First-principles data

Crystal; System; Functional; Remark; E_t − E_v (0/-1), In0.5Ga0.5As [eV]; E_CBM(In0.5Ga0.5As) − ε(0/-1) [eV]; (0/-1) charge transition level above the VBM of amorphous Al2O3 [eV]; CTL (0/-1) depth below the a-Al2O3 CBM [eV]
Ga vacancy near the Al2O3/In0.5Ga0.5As(001) (As-terminated) interface; 2.4 Å deep in In0.5Ga0.5As at the lower interface 2, As-terminated In0.5Ga0.5As(001)/Al2O3, 4 As neighbours; hybrid DFT (HSE06); "one site in one model; a metastable level; the defect moves or rebonds away from this site; not converged with the cell's size; this method missed its lab check"; 0.52; 0.00; 4.10; 1.33